Calculated properties

Q: What does r2SCAN give for Ge at the Cu(111)/TaN(0001) coincidence interface with N-terminated WC-type TaN (most open Cu site substituted (one solute per 0.66 nm²), 4:3 commensurate cells, misorientation 30°, TaN strains -0.6% and -0.6%) (remark: not checked against measurements; an idealized interface, with no sites tried inside the TaN)?
A: The impurity segregation energy with respect to the substitutional position in bulk Cu (negative = attractive) is 0.11 eV.

Q: What does r2SCAN give for Ga at the fcc Cu Σ13 (320)[001] symmetric tilt boundary (replacing the least crowded copper atom, one solute atom for every 0.69 nm²) (remark: this method missed its lab check)?
A: The impurity segregation energy with respect to the substitutional position in bulk Cu (negative = attractive) is -0.20 eV.

Task: estimate the r²SCAN+rVV10 result for Sn at the coincidence interface of Cu(111) with two sheets of 2H-MoS2 (one solute atom per 1.04 nm², matched at 19:12 surface cells, rotated by 6.6°, MoS2 strained by -0.2% and -0.2%) (remark: not checked against measurements; an idealized interface, with no sites tried inside the MoS2).
Answer: energy change on moving the solute from a substitutional site in bulk Cu to the most stable segregation site 0.05 eV

Q: What does r2SCAN give for Ta at the coincidence interface of Cu(111) with O-terminated α-quartz SiO2(0001) (substituting on the most open Cu site, one solute atom per 0.66 nm², matched at 4:1 surface cells, rotated by 0°, SiO2 strained by 2.8% and 2.8%) (remark: not checked against measurements; an idealized interface, with no sites tried inside the SiO2; may depend strongly on the coverage; the solute relaxes over 1 Å off that site)?
A: The impurity segregation energy with respect to the substitutional position in bulk Cu (negative = attractive) is -2.93 eV.

Task: estimate the PBEsol result for Na at the coincidence boundary between Cu (111) and Ru (0001) (1 solute per 0.72 nm², 13:12 surface unit cell match, twist angle 16.1°, Ru strain -2.7% and -2.7%) (remark: not checked against measurements; an idealized interface, with no sites tried inside the Ru).
Answer: energy change on moving the solute from a substitutional site in bulk Cu to the most stable segregation site -0.21 eV

Q: What does r2SCAN give for interfacial Br in the Cu(111)/Si3N4(0001) coincidence interface (beta polymorph of Si3N4) (most open Cu site substituted (one solute per 0.50 nm²), 9:1 commensurate cells, misorientation 0°, Si3N4 strains -0.3% and -0.3%) (remark: not checked against measurements; an idealized interface, with no sites tried inside the Si3N4)?
A: The impurity segregation energy with respect to the substitutional position in bulk Cu (negative = attractive) is -1.48 eV.

Q: What does PBEsol give for the Ni atom at the Cu/Ta2N coincidence interface with Cu(111) parallel to Ta-terminated trigonal Ta2N(0001) (Γ = 1/0.72 atoms/nm², 13:9 interface supercell, twisted by 13.9°, Ta2N lattice strained -1.2% and -1.2%) (remark: not checked against measurements; an idealized interface, with no sites tried inside the Ta2N)?
A: The energy change on moving the solute from a substitutional site in bulk Cu to the most stable segregation site is -0.22 eV.

Task: estimate the r2SCAN result for palladium at the coincidence-lattice interface between Cu(111) and the N-terminated (000-1) face of wurtzite-structure AlN (most compressed Cu site substituted (one solute per 0.72 nm²), 13:9 commensurate cells, misorientation 13.9°, AlN strains -2.2% and -2.2%) (remark: not checked against measurements; an idealized interface, with no sites tried inside the AlN; the cell's two interfaces act on each other across the thin layer).
Answer: impurity segregation energy with respect to the substitutional position in bulk Cu (negative = attractive) -0.05 eV